bare W(110) versus amorphous SiO2 with 4.1 OH per nm², initial uptake of trimethylaluminium after the inhibitor acetic acid (100 Pa; a layer with a one-molecule gap in each cell wherever it stays), precursor at 10 Pa by transition-state theory on rev-vdW-DF2//r2SCAN+rVV10 (no better than guessing on published processes) (remark: this method missed its lab check on sticking probabilities; first steps on ideal surfaces, not a film's selectivity; one patch of a glass that a learned potential made; the slab has a lower form; this approach missed its lab check on selectivity; uptake on SiO2 may be too low; uptake on W(110) is rough) → log10 of the relative uptake rate on W(110) versus SiO₂ at 150 °C -12.6